* hydroxylated m-HfO<sub>2</sub>(-111) slab with 2.3 singly coordinated and 2.3 bridge-bonded OH groups per nm² of surface, surface O atom (bonded to 2 Hf, and to Ti of the adsorbate; 0.5 Å below the adsorbate-free surface's top heavy atom) beside intact adsorbed TiI4, adsorbed at an areal density of 0.76/nm²: r²SCAN on r²SCAN+rVV10 geometries (remark: a bond of the surface opens) atoms-in-molecules (AIM) charge on O in the ground state -1.15 e, O Bader charge (core-hole state, incl. hole charge) -0.75 e